Simulation summary

amorphous InGaZnO4 of low density (5.53 g/cm³), O atom (of a hydroxyl; neighbours Ga at 2.03 Å (which has 5 O), In at 2.08 Å (4 O); H at 0.981 Å; 0.98 Å from the defect) at interstitial H (charge +1; as a hydroxyl; nearest metals Ga at 2.4 Å, In at 2.7 Å, Ga at 2.8 Å, Zn at 2.9 Å and In at 3.5 Å) by HSE06 ΔSCF on r²SCAN geometries (remark: a learned potential made the glass; without the cell's charged background, about 0.2 eV higher per unit of positive charge) -> ΔBE(O 1s) relative to the O mean in the defect-free film 2.08 eV